Y4Mg5In (C2/m, monoclinic) / r2SCAN / Fermi-level DOS projected onto Y 4d orbitals (per eV per Y atom) 1.11 / Fermi-level DOS projected onto In 5s orbitals (per eV per In atom) 0.013 / Fermi-level DOS projected onto In 5p orbitals (per eV per In atom) 0.31
InHf4N3 (P6_3/mmc, hexagonal) / r2SCAN / Fermi-level DOS projected onto In 5s orbitals (per eV per In atom) 0.028 / Fermi-level DOS projected onto In 5p orbitals (per eV per In atom) 0.097 / Fermi-level DOS projected onto Hf 5d orbitals (per eV per Hf atom) 0.35 / Fermi-level DOS projected onto N 2p orbitals (per eV per N atom) 0.054